Simulation summary

When Zr3Ti3SiAs2 (P31m) is calculated with r2SCAN meta-GGA, the lattice constant a is 6.962 Å and the lattice constant c is 3.776 Å.
We ran r2SCAN+D4 on a La6P5S(010) slab (C2/m) (thickness t = 6.3 Å) and found that its work function is 3.12 eV.
When a neutral O vacancy in K2CuPbN6O12 (Fmmm) (44-atom cell) is calculated with r2SCAN meta-GGA, the net spin moment of the cell is 0.000 μB.
We ran GAM on HfPdNiAl (P63mc) (remark: doubtful: it includes the strain energy of another functional's geometry) and found that its energy of formation is -0.45 eV per atom.
We ran r2SCAN meta-GGA on the (110) surface of Ga2AsBi (I-42d) (6.4 Å film) and found that its electron affinity is 4.51 eV.
When a neutral vacant Sn site in Ag2SnSb (P21/m) (simulation box of 32 atoms) is calculated with OFR2, the density of states within about 0.4 eV of the Fermi level is 0.377 states/eV per atom.
We ran r2SCAN meta-GGA on Sr5Ca (P4/mmm) and found that its lattice constant a is 4.823 Å, its lattice constant c is 13.82 Å, its density is 2.469 g/cm³, its mean distance to the nearest neighbour is 4.095 Å and its shortest distance between two atoms is 4.031 Å.
When lacunar spinel Mo4GaS8 (F-43m) is calculated with rSCAN, the spin polarisation near the Fermi level is -33.76 % and the largest spin moment on one atom is 0.249 μB.
We ran r2SCAN meta-GGA on a SrIr2SnSb(100) slab (P4/nmm) (thickness t = 4.4 Å) and found that its mean distance to the nearest neighbour is 2.687 Å, its distance between the film's outermost nuclei is 3.291 Å and its shortest distance between two atoms is 2.518 Å.
When rock-salt TiC (Fm-3m) is calculated with r2SCAN meta-GGA, the density of states within about 0.4 eV of the Fermi level is 0.139 states/eV per atom.
We ran OFR2 on Ta2Ni3 (P4/nmm) and found that its density of states within about 0.2 eV of the Fermi level is 0.475 states/eV per atom.
When Cr substituting for Cu in Cu2O (Pn-3m) (1 in 16) is calculated with PBEsol+U, the net spin moment of the cell is 4.97 μB and the largest spin moment on one atom is 3.945 μB.
We ran MS-PBEl on a neutral vacant Pt site (site 3 of 3) in Th3Pt4 (R-3) (simulation box of 28 atoms) and found that its density of states within about 0.4 eV of the Fermi level is 0.684 states/eV per atom.
We ran PET-OMat-S (machine-learned potential) on a HfNiSi3(010) slab (Cmmm) (thickness t = 10.1 Å) and found that its surface energy is 1.57 J/m².
When a BaIrIn2(11-20) slab (R3m) (thickness t = 9.3 Å) is calculated with r2SCAN meta-GGA, the density of states within about 0.2 eV of the Fermi level is 0.775 states/eV per atom.
We ran DFT (PBEsol) on Ag2HgSnS3Te (Cm) and found that its lowest optical phonon at the zone centre (negative if imaginary) is 23.08 cm⁻¹.
When a sheet of Tl4ZrSe4 (C2/m) (2 layers) is calculated with rev-vdW-DF2, the cleavage energy is 0.41 J/m².
We ran HISS on Tl3ClBr2 (C2/m) and found that its calculated widest gap near the Fermi level is 3.166 eV and its calculated gap between filled and empty levels is 3.166 eV.
We ran HSEsol on LaZnSbS (R-3m) and found that its calculated widest gap near the Fermi level is 0.261 eV and its calculated gap between filled and empty levels is 0.261 eV.
When YTiGe (I4/mmm) is calculated with r2SCAN+D3(BJ)-ATM, the density of states within about 0.4 eV of the Fermi level is 0.522 states/eV per atom, the spin polarisation near the Fermi level is 27.45 % and the largest spin moment on one atom is 1.097 μB.
We ran SG4 on Ba substituting for Sr in SrLaCu2As2 (P-3m1) (1 in 4) (remark: doubtful: it includes the strain energy of another functional's geometry) and found that its substitution energy is 0.21 eV.
We ran r2SCAN meta-GGA on Ba4Ca2SnGeTe8 (C2/m) and found that its energy of mixing from Ba2CaSnTe4 and Ba2CaGeTe4 in the P2/m structure is 1.898 meV/atom.
We ran DFT (PBEsol) on Ti3VAl2C2 (P-3m1) and found that its density of states within about 0.4 eV of the Fermi level is 0.451 states/eV per atom.
When a (110) surface slab of ScPtAgZn (≈9 Å thick, Ag → Au substitution at the outermost Ag sites) is calculated with BLYP (remark: doubtful), the density of states within about 0.2 eV of the Fermi level is 0.511 states/eV per atom.